Computed values

compound & system & functional & remark & stable charge with the Fermi level at the VBM of amorphous In2O3 [e] & stable charge with the Fermi level at the CBM of amorphous In2O3 [e] \\
\hline
interstitial O near the interface of amorphous HfO2 on amorphous In2O3 & 2.5 Å into the amorphous HfO2 from interface 1, bonded to 2 Hf + 1 O at charge +2, bonded to 3 Hf at charge -2 & HISS & one site in one model; shallow levels aren't counted; includes a wider rearrangement of the stack; the defect moves or rebonds away from this site; its depth differs with its charge & 2 & -2 \\